DFT results

Formula & Case & Method & Remark & Result \\
\hline
interstitial hydrogen near the interfaces of SiO2 with the two polar faces of 4H-SiC (model 3) & interface 1 of SiO2 on Si-face 4H-SiC (0001), 4.9 Å into the 4H-SiC, coordinated by 1 C and 1 Si in charge state +1 and by 3 Si in charge state -1 & hybrid DFT (HSE06) & one site in one model & net spin moment (charge state +1) 0.00 μB; length of the H atom's shortest bond, to C (charge state +1) 1.104 Å; intrinsic atomic orbital (IAO) charge of the H atom (charge state +1) 0.21 e \\
O_i near the SiO2/Si0.75Ge0.25(001) interface, Si0.75Ge0.25 coherently strained to Si & 0.9 Å into the Si0.75Ge0.25 from interface 2, bonded to 2 Si at charge 0 & hybrid DFT (HSE06) & one site in one model; the defect moves or rebonds away from this site & net spin moment (charge state 0) 0.00 μB; length of the O atom's shortest bond, to Si (charge state 0) 1.624 Å; intrinsic atomic orbital (IAO) charge of the O atom (charge state 0) -0.92 e \\
interstitial oxygen near the interface between amorphous HfO2 and the underlying amorphous Al2O3 & in amorphous Al2O3, 1.7 Å away from interface 1, relaxed coordination 2 × Al + 1 × Hf in charge state +2 and 3 × Al in charge state -2 & hybrid DFT (HSE06) & one site in one model; the defect moves or rebonds away from this site & net spin moment (charge state +2) 0.00 μB; length of the O atom's shortest bond, to Al (charge state +2) 1.806 Å; intrinsic atomic orbital (IAO) charge of the O atom (charge state +2) -0.82 e \\
threefold-coordinated B bonded to two N and one O, in place of a Si dangling bond, near the Si2N2O/Si(001) interface & at a depth of 3.5 Å in amorphous Si2N2O from interface 1 & hybrid DFT (HSE06) & one site in one model & net spin moment (charge state 0) 0.00 μB; length of the B atom's shortest bond, to O (charge state 0) 1.376 Å; intrinsic atomic orbital (IAO) charge of the B atom (charge state 0) 0.51 e \\
In vacancy near the interface of Al2O3 on cation-terminated In0.5Ga0.5As(001) & site bound to 2 As and 3 O in In0.5Ga0.5As, 0.3 Å from interface 2, where its lower cation-terminated (001) face meets Al2O3 & hybrid DFT (HSE06) & one site in one model & net spin moment (charge state -2) 1 μB; shortest distance across the vacancy, As-As (charge state -2) 2.96 Å; largest Hirshfeld spin of one atom, on As (charge state -2) 0.28 μB \\
V_O near the interfaces of a HfO2/SiO2 bilayer on Si(001) & a-SiO2, 2.3 Å from interface 3, the 2nd SiO2/HfO2 interface, site with 2 Si neighbours & hybrid DFT (HSE06) & one site in one model & net spin moment (charge state 0) 0.00 μB; shortest distance across the vacancy, Si-Si (charge state 0) 2.42 Å \\
substitutional molybdenum (Mo_Al) near the interface in an amorphous Al2O3-on-InGaZnO4 stack, both layers amorphous & at a depth of 0.6 Å in amorphous Al2O3 from interface 2, 4-fold coordinated by O & hybrid DFT (HSE06) & one site in one model & net spin moment (charge state +3) 0.00 μB; length of the Mo atom's shortest bond, to O (charge state +3) 1.750 Å; intrinsic atomic orbital (IAO) charge of the Mo atom (charge state +3) 1.94 e \\
Al adatom, S side, on free-standing monolayer Janus 2H-WSSe & - & hybrid DFT (HSE06) & such sites, shapes and spins missed their lab check & net spin moment (charge +1) 0.0 μB; distance from the Al atom to its nearest neighbour, S (charge +1) 2.68 Å; height of the Al atom above the sheet's outer atomic plane (charge +1) 1.91 Å; Bader charge of the Al atom (charge +1) 0.94 e; net spin moment (charge -1) 0.0 μB; distance from the Al atom to its nearest neighbour, S (charge -1) 2.56 Å \\
an O vacancy with added 2 H near the interface of Si4O5N2 on Si(001) & 1.5 Å into the amorphous Si4O5N2 from interface 1 & hybrid DFT (HSE06) & one site in one model; the passivant doesn't stay bonded at the defect & net spin moment (charge state +2) 0.00 μB \\
N on O's site near the interface of amorphous Al2O3 on amorphous InGaZn4O7 & 2.3 Å into the amorphous Al2O3 from interface 1, at a site bonded to 4 Al & hybrid DFT (HSE06) & one site in one model & net spin moment (charge state 0) 1 μB; length of the N atom's shortest bond, to Al (charge state 0) 1.863 Å; intrinsic atomic orbital (IAO) charge of the N atom (charge state 0) -0.78 e; largest Hirshfeld spin of one atom, on N (charge state 0) 0.72 μB \\
a Ge dangling bond (backed by two Si and one Ge) with added Cl near the interface of SiO2 on relaxed Si0.5Ge0.5(001) & 0.5 Å into the Si0.5Ge0.5 from interface 2 & hybrid DFT (HSE06) & one site in one model & net spin moment (charge state 0) 0.00 μB; length of the Cl atom's shortest bond, to Ge (charge state 0) 2.172 Å; intrinsic atomic orbital (IAO) charge of the Cl atom (charge state 0) -0.29 e \\
gallium vacancy near the interface of HfO2 with the (0001) surface of GaN & in GaN, 6.1 Å from interface 1 (GaN (0001), Ga face, against HfO2), 4 N neighbours & hybrid DFT (HSE06) & one site in one model & net spin moment (charge state -1) 2 μB; shortest distance across the vacancy, N-N (charge state -1) 3.44 Å; largest Hirshfeld spin of one atom, on N (charge state -1) 0.75 μB \\
one P atom on free-standing monolayer 1H-MoS2 with a double S vacancy spanning both faces at minimum separation & at the maximum of the minimum-energy path through the sheet & RPBE-D3(0) on r2SCAN+rVV10 geometries & bonds of the sheet break open & net spin moment 1 μB \\
O interstitial near where Al2O3 meets the (0001) face of GaN & 3.8 Å into amorphous Al2O3 from interface 1 (Ga face, (0001), of GaN against Al2O3), bonded to 2 Al + 1 O at charge 0 and to 3 Al at charge -2 & hybrid DFT (HSE06) & one site in one model & net spin moment (charge state -1) 1 μB; length of the O atom's shortest bond, to Al (charge state -1) 1.841 Å; intrinsic atomic orbital (IAO) charge of the O atom (charge state -1) -0.66 e; largest Hirshfeld spin of one atom, on O (charge state -1) 0.51 μB \\
substitutional indium (In_Hf) near the interface in an amorphous HfO2-on-InGa3Zn2O8 stack, both layers amorphous & at a depth of 1.8 Å in amorphous HfO2 from interface 1, 6-fold coordinated by O & hybrid DFT (HSE06) & one site in one model & net spin moment (charge state -1) 0.00 μB; length of the In atom's shortest bond, to O (charge state -1) 2.091 Å; intrinsic atomic orbital (IAO) charge of the In atom (charge state -1) 1.14 e \\
complex of one oxygen vacancy and 2 hydrogen atoms near the a-Al2O3/a-SiO2 interface & at a depth of 0.5 Å in amorphous SiO2 from interface 1 & hybrid DFT (HSE06) & one site in one model; the passivant doesn't stay bonded at the defect & net spin moment (charge state +1) 1 μB; largest Hirshfeld spin of one atom, on Si (charge state +1) 0.52 μB \\